## α-cristobalite SiO2(101) slab with 4.9 single Si–OH groups per square nanometer of surface, reaction O-SiH2(SiH3)* + NH3 → O-SiH2(NH2)* + SiH4 (co-reactant's ligand exchange; following O-H* + Si3H8 → O-SiH2(SiH3)* + SiH4; the grafted Si is bonded to one O of the surface), lateral cell size 1.63 nm²
rev-vdW-DF2//r²SCAN+rVV10 results
remark: r2SCAN+rVV10 missed its lab check on barriers; a higher saddle may lie on the way
Ea (from the adsorbed state): 1.63 eV
transition state energy ETS referenced to the non-interacting reactants: 0.87 eV
reverse activation energy relative to the adsorbed products: 1.62 eV